Calculations on a free-standing (011) film of 8 cation layers cut from polar orthorhombic (Pca21) HfO2 (polar axis c, with 2 × (F⁻ added on the positive face and O replaced by F on the negative face) per 37 Å² cell) with one-shot HSE06 on r2SCAN+rVV10 orbitals and geometries (remark: not checked against measurements; it may have no barrier to the lower form; only metastable; the k-mesh can miss a band edge) yield a bulk-referenced electron affinity (positive polarization face) of 0.78 eV and an EA (bulk band edge, negative polar face) of 0.42 eV.
With HSE06 on r2SCAN+rVV10 geometries, we obtain for a freestanding Hf₀.₅Zr₀.₅O₂ membrane with (100) faces and 6 cation layers, derived from the antipolar orthorhombic Pbca polymorph (orientation referred to a 10.0 Å × 5.2 Å × 5.1 Å cell, cation planes alternately Hf and Zr, 1 surface O replaced 1:1 with NH per 27 Å² on each face) (remark: not checked against measurements; sensitive to the arrangement of H; the k-mesh can miss a band edge) an electron affinity E_vac − E_C (bulk E_C, avg. of both faces) of 2.12 eV.
Calculations on a free-standing (100) film of 6 cation layers cut from antipolar orthorhombic (Pbca) ZrO2 (indexed on a 10.1 × 5.3 × 5.1 Å cell, at -1.5% biaxial strain, bare) with HSE06 on r2SCAN+rVV10 geometries (remark: not checked against measurements; the k-mesh can miss a band edge) yield an electron affinity E_vac − E_C (bulk E_C, avg. of both faces) of 2.90 eV.